Simulation summary

Nb on Mo's site beside F on S's site in free-standing monolayer 2H-MoS$_2$ by rev-vdW-DF2 (remark: not checked against measurements) → binding energy E$_b$ for neutral pair from neutral constituents (energy cost of separating the pair) 1.68 eV
complex of Sn_W and a nearby H adatom in unsupported monolayer 2H-WSe$_2$ by r2SCAN+rVV10 (remark: the same atoms are lower as another defect; not checked against measurements) → binding energy E$_b$ for neutral pair from neutral constituents (energy cost of separating the pair) 1.66 eV
W_Hf–V_S complex in free-standing monolayer 1T-HfS$_2$ by r2SCAN+rVV10 (remark: depends on the cell's size; not checked against measurements) → binding energy E$_b$ for neutral pair from neutral constituents (energy cost of separating the pair) 0.79 eV